Simulation summary

With r2SCAN+D3(BJ), we obtain for AlAsGeSe in P3m1 (fixed AlAsSiSe cell) a frequency of the lowest Γ-point optical mode (negative values denote imaginary frequencies) of 61.91 cm^-1.
With MACE-MPA-0 (machine-learned potential), we obtain for B2 CoGa in Pm-3m (+3% biaxial strain in the (111) plane) a frequency of the lowest Γ-point optical mode (negative values denote imaginary frequencies) of 164.6 cm^-1.
With HSE06, we obtain for Zr2FeGe in P21/m (remark: doubtful: it relaxed to a cell whose proportions differ from the given one's by over 8%) a frequency of the lowest Γ-point optical mode (negative values denote imaginary frequencies) of 89.43 cm^-1.
Calculations on AlZr2 in I4/mcm (under uniaxial strain of +3% in the [100] direction) with MACE-MPA-0 (machine-learned potential) yield a frequency of the lowest Γ-point optical mode (negative values denote imaginary frequencies) of 36.98 cm^-1.
With r2SCAN+D4, we obtain for CdLiNaO2 in P3m1 (-1.5% (11-20) biaxial strain) a frequency of the lowest Γ-point optical mode (negative values denote imaginary frequencies) of 122.6 cm^-1, a mean high-frequency relative permittivity of 3.860 and a directionally averaged long-wavelength refractive index of 1.965.
With PBEsol, we obtain for CuHfInPd in F-43m (+4.5% (110) biaxial strain) a frequency of the lowest Γ-point optical mode (negative values denote imaginary frequencies) of 65.97 cm^-1.
With GFN1-xTB (tight binding), we obtain for B2NP in P3m1 a frequency of the lowest Γ-point optical mode (negative values denote imaginary frequencies) of 266.9 cm^-1.
Calculations on CoSiZn in P21/m with r2SCAN yield a frequency of the lowest Γ-point optical mode (negative values denote imaginary frequencies) of 114.0 cm^-1.
Calculations on MgZn2O3 in P3m1 (+3% biaxial strain in the (0001) plane) with PBEsol yield a frequency of the lowest Γ-point optical mode (negative values denote imaginary frequencies) of 81.85 cm^-1.
Calculations on Al2La6O in Fm-3m (under uniaxial strain of +0.75% in the [110] direction) with MACE-MPA-0 (machine-learned potential) yield a frequency of the lowest Γ-point optical mode (negative values denote imaginary frequencies) of 15.62 cm^-1.
With HISS, we obtain for Ta5V in Cmmm a frequency of the lowest Γ-point optical mode (negative values denote imaginary frequencies) of 76.72 cm^-1.
In experiments on AlN (P63mc), the thermal conductivity is 180 W/(m K) (substrate ceramic), the thermal conductivity is 170 W/(m K) (packaging ceramic) and the thermal conductivity is 2.85 W/(cm K) (2H). Calculations on aluminum nitride with PBEsol yield a frequency of the lowest Γ-point optical mode (negative values denote imaginary frequencies) of 235.4 cm^-1, an average lattice thermal conductivity at 300 K of 316.9 W/(m K), a κL perpendicular to c at 300 K of 326.6 W/(m K), a κph ∥ c at 300 K of 297.7 W/(m K) and a direction-averaged lattice contribution to the thermal conductivity at 300 K with every element isotopically pure of 317.3 W/(m K).
Calculations on Mo2O6TaTi in R3 (fixed TiVMo2O6 cell) with r2SCAN yield a frequency of the lowest Γ-point optical mode (negative values denote imaginary frequencies) of -142.4 cm^-1.
Calculations on N2SeZr2 in P63/mmc (+1% biaxial strain in (0001), no Poisson relaxation) with PBEsol yield a frequency of the lowest Γ-point optical mode (negative values denote imaginary frequencies) of 71.28 cm^-1.
With PET-OMAD-S (machine-learned potential), we obtain for Ge4MnTi7 in C2/m (+1.6% (001) biaxial strain) a frequency of the lowest Γ-point optical mode (negative values denote imaginary frequencies) of 31.21 cm^-1.
With PBEsol, we obtain for AgS2Y in P2/m a frequency of the lowest Γ-point optical mode (negative values denote imaginary frequencies) of 55.68 cm^-1, a mean high-frequency relative permittivity of 7.408 and a directionally averaged long-wavelength refractive index of 2.722.
Calculations on Fe2PtPd in P4/mmm (+1.6% biaxial strain in the (001) plane) with HISS (remark: doubtful: it relaxed to a cell whose proportions differ from the given one's by over 8%) yield a frequency of the lowest Γ-point optical mode (negative values denote imaginary frequencies) of 124.0 cm^-1.
With PBEsol, we obtain for AuNbPd in Cmme (remark: doubtful: it relaxed to a cell whose proportions differ from the given one's by over 8%) a frequency of the lowest Γ-point optical mode (negative values denote imaginary frequencies) of 53.68 cm^-1.
With PBEsol, we obtain for Nb3C2 in R-3c a frequency of the lowest Γ-point optical mode (negative values denote imaginary frequencies) of 159.2 cm^-1, a phonon-induced electrical resistivity parallel to the basal plane at 300 K of 62.43 micro-ohm cm, a 300 K lattice-scattering resistivity along c of 25.21 micro-ohm cm, an electron-phonon coupling constant λ of 0.668 and an electron mean free path (EMFP) at 300 K of 3.141 nm.
With SevenNet-0 (machine-learned potential), we obtain for Ca2MgNAs in P4/mmm (on the lattice of Ca2MgNSb) a frequency of the lowest Γ-point optical mode (negative values denote imaginary frequencies) of -41.49 cm^-1.
Calculations on MgSe3Sr2 in Immm with PBEsol yield a frequency of the lowest Γ-point optical mode (negative values denote imaginary frequencies) of -84.43 cm^-1, a mean high-frequency relative permittivity of 5.952, an onset energy of strong light absorption (abs. coeff. 10/μm) of 3.042 eV, an optical reflectivity at a wavelength of 589 nm of 23.43 %, a refractive index at 589 nm of 2.876 and an optical constant k at λ = 589 nm of 0.013.
With PBEsol, we obtain for ordered RbGaSi0.5Ge0.5 in P-6m2 (+2% (0001) biaxial strain) a frequency of the lowest Γ-point optical mode (negative values denote imaginary frequencies) of 42.37 cm^-1.
In the lab, AgAlSe2 (I-42d) shows a refractive index of 2.47 (chalcopyrite). Calculations on chalcopyrite silver aluminum selenide with r2SCAN+D3(BJ)-ATM yield a frequency of the lowest Γ-point optical mode (negative values denote imaginary frequencies) of 25.35 cm^-1, a mean high-frequency relative permittivity of 6.113 and a directionally averaged long-wavelength refractive index of 2.472.
Calculations on MgNa2SnSSe3 in Cm with r2SCAN yield a frequency of the lowest Γ-point optical mode (negative values denote imaginary frequencies) of 56.65 cm^-1.